First-principles data

When GeSc2Se2Te2 (I-4m2) is calculated with SCAN, the calculated minimum direct energy gap is 0.611 eV.
We ran SCAN on S5Se3W4 (Pm) (25% unlike-species pairs, Pm ordering) and found that its calculated minimum direct energy gap is 1.390 eV.